DFT results

Compound & System & Theory & Remark & Reaction energy per molecule relative to the uncoated surface and gas-phase molecules (negative = favorable) [eV] \\
\hline
clean Cu(100) & ordered monolayer of the phosphonic acid C2H7O3P (R-PO(OH)2 → RPO3H* + ½ H2, R = ethyl), 5.26 molecules per nm², 2 per cell & optB88-vdW on rev-vdW-DF2 geometries & not checked against measurements; a proton has passed between the heads, so the equation gives their average form & -2.00 \\